Simulation summary

- InBiO<sub>2</sub> (space group R-3m), Pb<sub>In</sub> defect, on 1 of 7 sublattice sites: DFT (LDA) DOS near E<sub>F</sub> (about ±0.4 eV) 0.144 states/eV per atom
- Ta2Ti3C5 (space group R-3m), Ge substituting for C (next to 6 Ti), 1 in 20: r²SCAN+SOC DOS near E<sub>F</sub> (about ±0.4 eV) 0.271 states/eV per atom
- Fe2Co5Ni3 (space group P3m1): AM05 DOS near E<sub>F</sub> (about ±0.4 eV) 1.354 states/eV per atom, spin polarization P close to the Fermi level -32.16 %, maximum spin magnetic moment on a single atom 2.213 Bohr magnetons
- Zr2Zn3Ga3 (space group Pmmm): HISS DOS near E<sub>F</sub> (about ±0.4 eV) 0.208 states/eV per atom
- Sr2Ag3AlSn4 (space group P-4m2): DFT-r2SCAN (remark: doubtful) DOS near E<sub>F</sub> (about ±0.4 eV) 0.247 states/eV per atom
- W<sub>2</sub>SiGe<sub>3</sub> (space group Amm2): DFT-PBEsol DOS near E<sub>F</sub> (about ±0.4 eV) 0.370 states/eV per atom
- Pt<sub>2</sub>NiSi<sub>4</sub> (space group R-3m), neutral V<sub>Si</sub> defect (9-fold site), 28-atom host supercell: r²SCAN+SOC DOS near E<sub>F</sub> (about ±0.4 eV) 0.338 states/eV per atom
- ZnCdAs<sub>8</sub> (space group P-1): revTPSS DOS near E<sub>F</sub> (about ±0.4 eV) 0.095 states/eV per atom
- ErPtSb (space group F-43m), neutral V<sub>Sb</sub> defect, 24-atom host supercell: DFT-PBEsol DOS near E<sub>F</sub> (about ±0.4 eV) 1.854 states/eV per atom, spin polarization P close to the Fermi level -85.21 %, total magnetic moment per cell 21.6 Bohr magnetons, maximum spin magnetic moment on a single atom 2.631 Bohr magnetons
- Sc<sub>2</sub>NiAg (space group P4/mmm): DFT-r2SCAN DOS near E<sub>F</sub> (about ±0.4 eV) 0.717 states/eV per atom
- Ta3ZnC2 (space group P63/mmc), Zr substituting for Ta (6-fold site), 1 in 24: rMS-RPBEl DOS near E<sub>F</sub> (about ±0.4 eV) 0.379 states/eV per atom
- Ti<sub>4</sub>ZnInN<sub>2</sub> (space group P-6m2), neutral Zn<sub>In</sub> defect, 32-atom host supercell: DFT-r2SCAN DOS near E<sub>F</sub> (about ±0.4 eV) 0.449 states/eV per atom